SrAlSiN₃ (P2₁, #4), neutral aluminum-on-strontium antisite, 48-atom cell, from the pure elements by PET-OMat-S (machine-learned potential) -> E_form 1.64 eV
K₂WCl₄Br₂ (I4/m, #87), neutral tungsten-on-bromine antisite, 36-atom cell, from the pure elements by PBEsol -> E_form 5.88 eV